1. MgMnZn6 in #38: PET-OMat-S (machine-learned potential) (remark: doubtful: it relaxed to a cell whose proportions differ from the given one's by over 8%) frequency of the lowest Γ-point optical mode (negative values denote imaginary frequencies) 42.53 1/cm
2. ZrTi2Sn2Se10 in #12, two-dimensional (2D) nanosheet, layer number N = 1: DFT (LDA) ionization energy 5.7 eV
3. RhIn6 in P4/mmm, neutral In vacancy (site 1 of 3), 28-atom cell, Rh-rich: DFT-PBEsol formation energy 0.0 eV
4. VMn2As in Fm-3m: PBEsol+DMFT computed bandgap energy 0.0 eV
5. CaLaAgSe3 in #11, (001) slab, 17.9 Å thin film: DFT-r2SCAN E_vac − E_CBM 3.9 eV
6. Sc3InC in R-3m, Tl substituting for In, 1 in 7: DFT-r2SCAN a-axis length 6.423 angstrom, length of lattice vector c 7.868 angstrom, average nearest-neighbor distance at the 12-coordinate dopant site 3.211 angstrom, lattice volume change on a per-atom basis -0.055 %
7. HgZn2S2Se in #156, neutral missing Se atom (next to 1 Hg and 3 Zn), 36-atom supercell, referenced to the pure elements: DFT (LDA) (remark: doubtful: it includes the strain energy of another functional's geometry) formation energy 2.7 eV
8. BaSb2O4 in #12: rev-vdW-DF2 E_f -2.0 eV/atom
9. Cu3Au-type MgPt3, neutral missing Mg atom, in the platinum-rich limit, using a cell of 32 atoms: r²SCAN+SOC formation energy 0.8 eV
10. Sr4Bi2O in #107, (100) slab, 9.9 Å thin film: DFT-r2SCAN surface energy per unit area 0.7 J m-2
11. DyNi2P2 in #139, (100) slab, 3.8 Å thin film: DFT-PBEsol spin polarisation near the Fermi level -74.49 %, maximum spin magnetic moment on a single atom 4.494 μB
12. Y2SiSe in R-3m, (11-20) surface, 8.1 Å film: DFT-HSE06 (remark: doubtful: it includes the strain energy of another functional's geometry) surface energy per unit area 1.3 J m-2
13. Mg4IrCu2 in R-3m, (0001) surface, 7.0 Å film: TASK density of states within about 0.2 eV of the Fermi energy 0.570 states/eV per atom
14. Ba5SnS6 in #12: DFT-HSE06 E_f -2.0 eV/atom
15. La4GaSn3 in #25, Pb on the Sn site (site 2 of 3), substituted fraction x = 1/12: r²SCAN+SOC density of states within about 0.4 eV of the Fermi energy 0.776 states/eV per atom
16. Y4SiAsS2 in #10, In on the Si site, substituted fraction x = 1/4: DFT-PBEsol density of states within about 0.4 eV of the Fermi energy 0.290 states/eV per atom
17. HgGeSb2 in #122: BEEF-vdW E_f 0.1 eV/atom
18. MnNi3 in #194, (0001) slab, 4.0 Å thin film: DFT-HSE06 computed bandgap energy 0.0 eV [measured: bulk MnNi3 (ordered fcc, Pm-3m): band gap 0 eV (metallic, no gap)]
19. YBiSb4O8BrCl in #107: SevenNet-0 (machine-learned potential) atomic volume 17 Å3/atom
20. Ti2Pt in I4/mmm, neutral N interstitial, 27-atom cell: DFT-r2SCAN displacement d_max of the most displaced host atom 0.425 angstrom
21. Hf2TaSe3Te3 in #8, two-dimensional (2D) nanosheet, layer number N = 1: rVV10 density of states within about 0.2 eV of the Fermi energy 0.427 states/eV per atom
22. Mn3Co2 in #15: PBEsol+DMFT largest lasting magnetic moment of any d shell in the paramagnetic regime 0.542 μB, maximum instantaneous local moment of a d shell 2.131 μB, m*/m_band 1.587
23. PtSSe in #164, neutral missing Se atom, 24-atom supercell, referenced to the pure elements: r²SCAN+D3(BJ) formation energy 2.1 eV
24. Mn2Fe9Co5 in #123, neutral missing Mn atom (site 2 of 2), 32-site supercell: DFT-PBEsol density of states within about 0.4 eV of the Fermi energy 0.912 states/eV per atom, spin polarisation near the Fermi level -4.83 %, total spin moment ms of the cell 65.84 μB, maximum spin magnetic moment on a single atom 2.654 μB
25. Pd8AuZn2 in #71, Ni on the Zn site, substituted fraction x = 1/6: PET-OMat-S (machine-learned potential) substitutional energy 1.6 eV
26. GaAlS2Se in Cm: PET-OMat-S+D3(BJ) (machine-learned potential) frequency of the lowest Γ-point optical mode (negative values denote imaginary frequencies) 90.59 1/cm
27. Mg3Cd3Zn2Se8 in #81: DFT-HSE06 computed max. energy gap near EF 2.410 eV, computed energy gap between occupied and unoccupied states 2.410 eV
28. Zr2FeSi2 in P4/mbm: PET-OMat-S (machine-learned potential) frequency of the lowest Γ-point optical mode (negative values denote imaginary frequencies) 66.11 1/cm
29. Nb3MnSe6 in #182, Sb on the Nb site (site 2 of 2), substituted fraction x = 1/12: DFT-r2SCAN substitutional energy 4.4 eV
30. SrAl2Te4 in #97, neutral missing Sr atom, 28-atom supercell, referenced to the pure elements: DFT-PBEsol formation energy 5.2 eV
31. NaAgIn2Te4 in #121, Sn on the In site, substituted fraction x = 1/10: DFT-HSE06 computed max. energy gap near EF 0.494 eV, maximum spin magnetic moment on a single atom 0.090 μB
32. Sr2SbBr in I41/amd, (001) surface, 10.0 Å film: DFT-HSE06 E_vac − E_CBM 2.4 eV